DFT results

Y2Cr3O12 in C222, wavelength: 193
functional: HSE
index of refraction at λ = 193 nm (HSE06): 2.03
HSE06 birefringence at 193 nm: 0.264